First-principles data

r2SCAN meta-GGA gives Rb4Ti2NH2OF15 (P1) a total magnetic moment per atom of 0.00 μ_B/atom.